First-principles data

1. bare TiN(100), reaction Mo(cht)(CO)3 → Mo(cht)(CO)2* + CO* (Mo(cht)(CO)3 = tricarbonyl(cycloheptatriene)molybdenum) at a full inhibitor layer of 3-hexyne (bound by hexyne → C6H9* + ½ H2; 2.8 per nm²), 1.78 nm² cell: rev-vdW-DF2//r²SCAN+rVV10 (remark: not checked against measurements) reaction energy to the adsorbed products, relative to the separated reactants 1.26 eV
2. amorphous HfO$_2$ with 6.7 × 10¹⁴ F atoms/cm², reaction MoO2Cl2 → MoO2Cl* + Cl* at a full inhibitor layer of butanethiol (bound by BuSH + F* → C4H9S* + HF; 4.2 per nm²), 1.19 nm² periodic slab model: HSE06-D3(BJ)//r²SCAN+rVV10 (remark: not checked against measurements; one patch of a glass that a learned potential made; other bonds change too; the slab has a lower form) reaction energy to the adsorbed products, relative to the separated reactants -0.36 eV